DFT results

GaGePb (space group R3̄m) / PBEsol+D3(BJ) (remark: doubtful: it includes the strain energy of another functional's geometry) / E_f: 0.31 eV per atom
MoW₅ (space group P4/mmm), on the lattice of Nb5Mo / r²SCAN / average DOS within approximately ±0.2 eV of the Fermi level: 0.467 states/eV per atom
Pb7Ge9 (space group P3m1) / r²SCAN / calculated density: 7.138 g/cm³ / average nearest-neighbor distance: 2.641 Å / lattice parameter a: 4.385 Å / c-axis lattice parameter: 29.39 Å / mean distance between the lead site and the 4 closest atoms: 2.784 Å
Ag₃Na₃Sb₂ (space group R3̄m) / MACE-MPA-0 (machine-learned potential) (remark: without LO-TO splitting) / top zone-centre optical mode: 196 cm-1
In₂Rh (space group Fm3̄m) / LDA (remark: without LO-TO splitting) / top zone-centre optical mode: 174 cm-1
Sn3BiSbSe6 (space group P312) / HSEsol+SOC (remark: doubtful: the cell and its end members may not have kept one structure) / alloy formation enthalpy from the P3̄1m parent compounds Sn₃Sb₂Se₆ and Sn₃Bi₂Se₆: 0.642 meV per atom
AlBrI2 (space group Cm) / PET-OMAD-S+D3(BJ) (machine-learned potential) (remark: without LO-TO splitting) / top zone-centre optical mode: 425 cm-1
Hf₃SSe₅ (space group P31m) / rVV10 / directional harmonic mean hole mass ⟨1/mh*⟩⁻¹: 0.471 mₑ / VRH shear modulus G: 23.34 GPa / modulus of elasticity (Hill average): 57.59 GPa / C11: 115.5 GPa / C12: 24.01 GPa / C13: 11.06 GPa
SSe₂Sr₃ (space group P3̄m1) / optB86b-vdW / calculated Eg: 2.17 eV
Ca₄ClIN₂ (space group P6̄m2), -3% uniaxial strain along [11-20], other dimensions held / PBEsol (remark: without LO-TO splitting) / top zone-centre optical mode: 505 cm-1
AlBeGaTe₄ (space group I4̄), +1.6% biaxial strain in the (001) plane / HISS+SOC / calculated direct band gap: 2.333 eV / strain-induced change in total energy: 3.093 meV per atom / average in-plane stress (σxx + σyy)/2 (tensile > 0): 1.054 GPa
BiFe₂NbO₆ (space group R3) / vdW-DF-C09 / largest local magnetic moment (spin contribution): 3.615 μ_B